Simulation summary

We ran PW91 on MnFePdNi(110) surface (space group P4mm) (5.7 Å slab) and found that its WF is 4.29 eV.
When a (001) slab of naquite (iron monosilicide) (11.1 Å slab) is calculated with LAK (remark: doubtful), the WF is 4.58 eV.